Calculated properties

According to r²SCAN, SrHg2In2 (I4/mmm, no. 139) has a phonon energy at 50% accumulation of the 77 K electrical resistivity of 4.1 meV. At the r²SCAN level, PtAg7 (Fm-3m) shows a phonon energy at 50% accumulation of the 77 K electrical resistivity of 12 meV. According to PBEsol, NdRe4Si2 (Pnnm, no. 58) has a phonon energy at 50% accumulation of the 77 K electrical resistivity of 13 meV. According to PBEsol with spin–orbit coupling, Mg4AuIn2 (I4/mmm, no. 139) has a phonon energy at 50% accumulation of the 77 K electrical resistivity of 9.3 meV.